{"compound": "O vacancy with 2 neighboring O replaced by 2 N, near the a-HfO2/a-In2O3 interface", "system": "2.0 angstroms inside the HfO2 (amorphous) from interface 1", "method": "HISS", "remark": "one site in one model; a metastable level in HSE06; the same calculation in HSE06 missed its lab check", "transition level above valence band of amorphous In2O3 (+2/+1) [eV]": 2.72, "transition level above valence band of amorphous In2O3 (+1/0) [eV]": 2.78}